Calculated properties

We ran r2SCAN on N on the O site neighboring a H interstitial in alpha-quartz silicon(IV) oxide (space group P3221, trigonal) (spin state with total moment 1 μB for defect charge +1 and 0 μB for defect charge 0) (remark: such energies were too low in their lab check) and found that its vertical emission energy if radiative (electron capture at charge +1) is 4.87 eV and its vertical photoionization energy (hole release from charge +1) is 1.74 eV.
When the band of the Si-H stretch of SiH bonded to two Ge and Si (one mode per cell) at the reacting site after the step AsH3(g) → AsH2* + H* (at the two atoms of one dimer (bare Si and bare Si)) on clean Si0.25Ge0.75(001)-2×1 (2.5 nm² cell) is calculated with PBEsol (remark: the product may have lower forms), the mean length of the stretching bonds is 1.507 Å.
We ran HSE06 on Y on the Zr site neighboring Y on the Zr site in monoclinic zirconium(IV) oxide (charge -1, spin 1/2, about C1 symmetry, nucleus: Y with 7 O at 2.18 to 2.34 Å, part of the defect, 2.34 Å from the atom with the most spin) (remark: this charge is never the stable one; the isotropic part lacks core polarization) and found that its isotropic ⁸⁹Y hyperfine coupling a is 4.34 MHz and its axial ⁸⁹Y hyperfine coupling b (A∥ = a + 2b) is 0.14 MHz.
We ran binary-encounter-Bethe (BEB) theory on G0W0 levels//ωB97X-D3(BJ) on gaseous Si(nPr)Cl3 (name: trichloro(propyl)silane) (remark: not checked against measurements) and found that its total electron-impact ionization cross section at 100 eV is 20.6 Å², its total electron-impact ionization cross section at 200 eV is 15.9 Å², its total electron-impact ionization cross section at 500 eV is 9.12 Å² and its total electron-impact ionization cross section at 1000 eV is 5.47 Å².